DFT results

[r2SCAN meta-GGA] Nb2MnRu3 (P4/mmm) (remark: not the ground state): net spin moment = 0.75 μ_B/atom
[CAM-B3LYP] Cu2P2O7 (P2_1/c): net spin moment = 0.18 μ_B/atom